Simulation summary

| formula | symmetry | case | theory | remark | ω_max(Γ) [1/cm] |
|---|---|---|---|---|---|
| ScAlN2 | R-3m | at 2.5 GPa | GAM | without LO-TO splitting | 656 |